Simulation summary

Task: estimate the RPBE on rescaled rev-vdW-DF2 geometries result for indiffusion of atomic oxygen at the nickel/silicon-terminated NiSi(111) surface (axes b < a < c, 1.3 O atoms/nm², from its most stable site up to 2.15 Å deep to that 2.15 to 4.3 Å deep) (remark: not checked against measurements; a host atom moved far off its site; metastable, as a structure with a displaced host atom lies over 1 eV lower; the saddle leads to a state with a displaced host atom; not the effective barrier, as the route passes a lower minimum that would trap the atom).
Answer: energy of the saddle point relative to the starting site, without zero-point energy 0.38 eV

Task: estimate the ωB97M-V//ωB97X-D3(BJ) result for gaseous Rh(OH)3.
Answer: spin-splitting energy E(S = 1) − E(S = 0) 32.0 kJ mol⁻¹

Task: estimate the DD-PBE0 on HSE06 geometries result for Ta_Zr–H_i in m-zirconium(IV) oxide (charge +1, spin 1/2, about C1 symmetry, nucleus: Zr with 7 O at 2.05 to 2.28 Å, 3.43 Å from the atom with the most spin) (remark: hardly checked against measurements for such a metal; this charge is never the stable one; the isotropic part lacks core polarization).
Answer: Zr-91 spin-dipolar hyperfine constant A_dip (A∥ = A_iso + 2A_dip) -0.32 MHz

Task: estimate the LDA on r²SCAN+rVV10 geometries result for a free-standing ZrO2 slab (parent phase: tetragonal P42/nmc, orientation: (101), cation layers: 6) (indexed on a 3.6 × 3.6 × 5.2 Å cell, bare, doped with 1 Ba for Zr and 1 O vacancy per 45 Å² cell, dopants in the middle layers) (remark: not checked against measurements; includes the doped film's leaving its phase).
Answer: incorporation energy per Ba dopant from rocksalt BaO, with monoclinic ZrO2 as by-product 0.687 eV per Ba and absolute difference in vacuum-level step between the doped and undoped films 0.41 eV

Q: What does r²SCAN+rVV10 give for the band of the twist of SiH2 bonded to N and O (one mode per cell) at the reacting site before the step O-SiH2(NEt2)* + H2O → O-SiH2(OH)* + HNEt2 (earlier: SiH2(NEt2)2 binds at O-H and loses NEt2 as HNEt2) on OH-terminated amorphous InGaZnO4 (6.9 OH nm⁻²) (1.2 nm² cell) (remark: such values missed their lab check in r2SCAN+rVV10; one small patch, and a learned potential made the glass)?
A: The ω_harm is 840 cm^-1.

Q: What does HSE06 hybrid DFT give for Cu_Al in zinc blende aluminium arsenide (F-43m) (in its lowest form at each charge) (remark: not checked against measurements)?
A: The (1−/2−) level relative to the valence band maximum is 1.06 eV, the pressure derivative of the (-1/-2) level position above the valence-band maximum is 10 meV/GPa and the pressure coefficient of the depth of the (-1/-2) charge transition level below the conduction band edge is -31 meV/GPa.

Q: What does rev-vdW-DF2 give for an ordered monolayer of the sulfonic acid C8H18O3S (R-SO3H → RSO3* + ½ H2, R = octyl) on unmodified rhodium (111) (4.02 molecules per nm², 1 per cell) (remark: this kind of calculation missed its lab check; such changes were mostly too negative)?
A: The change in work function after coating (Δφ) is -2.64 eV.

Task: estimate the ωB97M-V/C-PCM//B3LYP-D4 result for the aqueous cleavage of the Al-N bond of Al(OH)2(H2O)-NH2 (a cluster model of AlN) by water (3 further explicit waters, in pure water, hydrolysis) (remark: this method missed its lab check; includes the metal's uptake of water; the metal may hold too few waters).
Answer: complexation free energy at 25 °C (reactant complex minus separated reactants) 5.2 kJ mol⁻¹, Gibbs free energy of activation for Al–N bond cleavage at 25 °C relative to the separated reactants 27.2 kJ mol⁻¹ and G(product complex) − G(separated reactants) at 25 °C -16.5 kJ mol⁻¹

Task: estimate the r2SCAN meta-GGA result for ruthenium monosilicide (Pm-3m) (in compression along [100], other stresses relaxed) (remark: past the first instability in r2SCAN).
Answer: ΔV/V_0 at a compressive strain of 12% -6.2 %, ΔV/V_0 at a compressive strain of 14% -6.7 %, ΔV/V_0 at a compressive strain of 16% -5.8 %, ΔV/V_0 at a compressive strain of 17% -4.8 % and ΔV/V_0 at a compressive strain of 18% -3.6 %

Q: What does optB88-vdW//rev-vdW-DF2 give for Cl adatom on Ni-terminated δ-Ni2Si(100) (b < a < c setting) with 2.9 PF3 nm⁻² preadsorbed (1.05 nm² cell) (remark: the same calculation in rev-vdW-DF2 missed its lab check on clean surfaces)?
A: The adsorbate binding energy (negative = attractive) is -3.46 eV and the coverage-induced change in adsorption energy from the clean surface (positive if weaker) is 0.05 eV.

Q: What does DFT (PBEsol) give for the band of the symmetric Ru-C stretch of CH bonded to two C and Ru (one mode per cell) at the reacting site after the step RuCp2 → Ru(C5H5)* + C5H5* on Ru(0001), with a quarter layer of O in hcp hollows (2×2) (1.0 nm² cell) (remark: the product may have lower forms)?
A: The average length of the bonds undergoing the stretching vibration is 2.172 angstrom.

Q: What does r2SCAN meta-GGA give for a Ga atom (bonded to 4 O; to 5 O without the defect; 2.21 Å from the defect) at an O vacancy (charge 0; the missing O was bonded to 2 In and 2 Ga; nearest metals In at 1.9 Å, Ga at 2.1 Å, Ga at 2.2 Å, In at 2.4 Å and Zn at 2.9 Å) in amorphous In-Ga-Zn-O (In:Ga:Zn = 2:1:2) (remark: such values missed their lab check; a learned potential made the glass; it may ionize in a larger cell; the sign means little, as η is near 1)?
A: The ⁷¹Ga quadrupolar coupling constant C_Q is 15.7 MHz and the asymmetry η_Q of the quadrupole coupling tensor is 0.96.

Task: estimate the TASK on r²SCAN geometries result for β-Ga2O3 (C2/m) with Lu on 4.17% of the Ga sites (1.6×10²¹ cm⁻³) (periodic array of neutral dopants, site beside 6 O, at the undoped r2SCAN lattice, site symmetry m, no spin-orbit coupling) (remark: not checked against measurements).
Answer: conduction-band velocity normalised to the undoped value, after correction for supercell folding, at the energy to which one electron per dopant would fill the band 1, spectral weight of the unfolded conduction band at the level corresponding to one electron per dopant 96 %, fraction of conduction-band weight on lutetium at the level one electron per dopant would fill to 0.7 % and contribution of the replaced host atom to the conduction band before doping, at the Fermi level for one electron per dopant 2.1 %

Task: estimate the DD-r²SCAN result for Ca_La–Ca_La in rhombohedral lanthanum aluminium oxide (in its lowest form at each charge) (remark: rough, as the host's stress is far from linear; the supercell may bias an open shell's anisotropy; not checked against measurements).
Answer: algebraically smallest eigenvalue of P_ij, the elastic dipole tensor, in the -1 charge state with E_F at the valence-band edge (positive if the crystal expands) -11.0 eV, intermediate principal component of the defect elastic dipole in charge state -1, Fermi energy at the valence-band maximum, positive for a defect that expands the host -3.2 eV and most positive principal value of the elastic dipole tensor for charge state -1, Fermi level pinned at the VBM (positive for an expansive defect) -0.8 eV

Task: estimate the r2SCAN meta-GGA result for Mo migration by the vacancy mechanism in HfB2 (P6/mmm) (on Hf's site, paired with a vacancy of Hf).
Answer: q_Bader(Mo) at the transition state 0.82 e, m_Mo at the TS 1.29 μ_B, saddle-point relaxation volume 1.9 Å³, minimum Mo-B distance at the transition state 2.15 angstrom and minimum Mo-Hf distance at the transition state 2.73 angstrom

Q: What does RPBE on r²SCAN geometries give for Mg_Pt in platinum dialuminide (Fm-3m) (rich limits set by the pure elements or spontaneous vacancies, ignoring other compounds) (remark: not checked against measurements)?
A: The Mg impurity formation energy in the Pt-rich limit, referenced to bulk Mg is 3.84 eV and the Mg impurity formation energy in the Al-rich limit, referenced to bulk Mg is 1.20 eV.

Task: estimate the r2SCAN meta-GGA result for Os_In in bixbyite diindium trioxide (on the In site with 6 O neighbours at a mean 2.18 Å, net spin 3 μB at charge +2 and 2 μB at charge +1) (remark: the host also self-traps holes; from an extrapolated curve; such barriers missed their lab check, and real ones can be far lower).
Answer: Marcus barrier height for hole trapping at the defect with charge +1 0.38 eV

Task: estimate the r2SCAN meta-GGA result for substitutional Li on the Ta site in amorphous Ta75Si25 (mean over sites) (remark: a learned potential made the glass).
Answer: Q_B(Li) 0.81 e, V_Bader(Li) 2.9 Å³, Li magmom 0 μ_B and d_min(Li–X), X = any neighbouring atom 2.38 angstrom

Task: estimate the HSE06 hybrid DFT result for Si_In–V_P in zinc blende indium monophosphide (in its lowest form at each charge) (remark: the pair may not be bound; a charge isn't stable at this strain).
Answer: thermodynamic transition level ε(+2/+1) relative to the valence band maximum at a hydrostatic volumetric strain of +1.5% 0.791 eV and charge transition level ε(+2/+1) relative to the VBM at +2% biaxial strain in the (001) plane, most favorable defect orientation 0.656 eV

Task: estimate the r²SCAN+rVV10 result for SiMe3(NHSiMe3) adsorbed on bare TiN(111), ending in Ti (coverage 0.68 per nm², intact) (remark: the slab's magnetism is unchecked; the slab's magnetism is probably much exaggerated; at best metastable, as a reacted form is lower in r2SCAN+rVV10).
Answer: surface deformation energy 0.16 eV, E(adsorbate in adsorbed geometry) − E(relaxed free adsorbate) 0.56 eV, interaction energy of adsorbate and substrate frozen in their adsorbed geometries -1.86 eV and E_ads,nl (nonlocal dispersion part of the adsorption energy) -0.80 eV

Q: What does RPBE//r²SCAN+rVV10 give for the ligand transfer F* + SiHCl(CH3)2 → H* + SiFCl(CH3)2, which hands H to a top Ga atom (originally bonded to 5 F) on five-coordinate site of GaF3(01-12) (2.01 nm² cell) (remark: not checked against measurements)?
A: The reactant adsorption energy before reaction (negative means binding) is -0.12 eV, the ΔE_rxn (separated reactants → separated products) is -0.38 eV, the energy of the adsorbed products relative to the separated reactants, before desorption is 0.51 eV and the reaction energy of the product desorption step is -0.88 eV.

Q: What does rev-vdW-DF2 give for the band of the antisymmetric N-C stretch of CH2 bonded to C and N (mixed with the rock of CH3 bonded to C; one mode per cell) at the reacting site after the step O-H* + SiMe3(NEt2) → O-SiMe2(NEt2)* + CH4 on α-cristobalite SiO2(101) slab bearing 4.9 single silanols (≡Si-OH) per square nanometer of surface (1.6 nm² cell) (remark: such values missed their lab check in r2SCAN+rVV10; the product may have lower forms)?
A: The ω_harm is 1120 cm^-1.

Task: estimate the DD-PBE0 on HSE06 geometries result for Ge_Al–O_N in wurtzite aluminium nitride (P6_3mc) (charge +1, spin 1/2, about Cs symmetry, nucleus: Al with 4 N at 1.87 to 1.90 Å, 3.09 Å from the atom with the most spin, mean of 2 alike) (remark: this charge is never the stable one; the sign means little, as η is near 1).
Answer: quadrupole coupling constant C_Q(²⁷Al) -3.06 MHz

Q: What does r2SCAN meta-GGA give for substitutional P on the W site in amorphous Ta40W35Si25 (mean over sites) (remark: not checked against measurements; a learned potential made the glass; only 2 sites gave a value; sites were chosen for an easy hop of the host's atom)?
A: The hopping barrier to a neighbouring vacant W site is 0.85 eV.